Computed values

formula, symmetry, system, method, remark, charge-state transition level (+1/0) referenced to the VBM [eV], donor ionization energy (+1/0) [eV]
Sr2ZnPdO5, Cmc21, Pd on Zn's site, HSE, further charges may be stable, 1.13, 0.79